Task: estimate the MS2 result for FeMn$_{4}$Ge$_{3}$ (space group P-31m, no. 162).
Answer: density of states within about 0.4 eV of the Fermi level 0.467 states/eV per atom, spin polarisation near the Fermi level -24.55 % and largest spin moment on one atom 3.376 μB

Task: estimate the PBEsol result for a neutral Br vacancy (site 2 of 2) in K$_{4}$HClBr$_{2}$ (space group P2/m, no. 10) (32-atom simulation cell).
Answer: net spin moment of the cell 1 μB and largest spin moment on one atom 0.018 μB